## CoCu2 (space group C2/m, monoclinic)
GGA-PBEsol results
net magnetic moment μ: 0.6 μB/atom

## Mn6AlGaC2 (space group Fm-3m, cubic), spins ferromagnetic
optB88-vdW results
net magnetic moment μ: 0.8 μB/atom

## SrLaMn4O7 (space group P2_1, monoclinic)
r2SCAN meta-GGA results
net magnetic moment μ: 0.1 μB/atom

## Y2MoCrO7 (space group Imma, orthorhombic)
r2SCAN meta-GGA results
net magnetic moment μ: 0.4 μB/atom

## Hf2ZrCr2N5 (space group R3m, rhombohedral), +1.5% biaxial strain in the (0001) plane, other dimensions held
GGA-PBEsol results
net magnetic moment μ: 0.5 μB/atom

## NiBrI (space group R3m), +1.5% biaxial strain in the (0001) plane
rev-vdW-DF2 results
net magnetic moment μ: 0.0 μB/atom

## MnCuF4 (space group Cmmm, orthorhombic)
r2SCAN meta-GGA results
net magnetic moment μ: 0.7 μB/atom

## Mn2O3 (space group Cmcm, orthorhombic)
GGA-PBEsol results
net magnetic moment μ: 1.5 μB/atom

## Ca3TiCAs2 (space group P-6m2, hexagonal), at 4 GPa
GGA-PBE results
remark: not the ground state
net magnetic moment μ: 0.2 μB/atom

## Mn3Fe9O16 (space group Pmm2, orthorhombic)
r2SCAN meta-GGA results
net magnetic moment μ: 0.0 μB/atom

## MoTe2 (space group Pa-3, cubic)
rev-vdW-DF2 results
net magnetic moment μ: 0.7 μB/atom

## VSn2PtS8, ultrathin sheet, +1.6% biaxial strain in its plane
GGA-PBE results
net magnetic moment μ: 0.1 μB/atom

## YCrO3 (space group Pnma)
PBE0 results
remark: not the ground state
net magnetic moment μ: 0.6 μB/atom

## VPtSi (space group F-43m, cubic)
GGA-PBE results
net magnetic moment μ: 0.3 μB/atom

## CoPdSi2 (space group Pmm2, orthorhombic), on the lattice of CoNiSi2
GGA-PBEsol results
net magnetic moment μ: 0.1 μB/atom

## Fe2Pt3Co3 (space group P4mm, tetragonal), +1.6% biaxial strain in the (001) plane
GGA-PBEsol results
net magnetic moment μ: 1.5 μB/atom